Computed values

With DFT (PBE), we obtain for N-site Cl in Ti3CN2 (space group P-3m1, #164) (1 out of 8) an average DOS within approximately ±0.4 eV of the Fermi level of 0.387 states/eV per atom.
With DFT-LDA, we obtain for neutral P on the Ga site (site 2 of 3) in Ga3BP3Sb (space group P3m1, #156) (32-atom simulation cell) an average DOS within approximately ±0.4 eV of the Fermi level of 0.219 states/eV per atom.